{"formula": "ZnInGaO₄", "sg": "R3m", "case": "vanadium replacing In", "xc": "r2SCAN with HSE06 band edges", "remark": "less sure for a partly filled d or f shell; the host's gap may be too narrow; this method missed its lab check", "(2+/+) CTL above the VBM [eV]": 1.40, "(2+/+) CTL below the CBM [eV]": 1.63, "(+/0) CTL above the VBM [eV]": 2.27, "(+/0) CTL below the CBM [eV]": 0.76}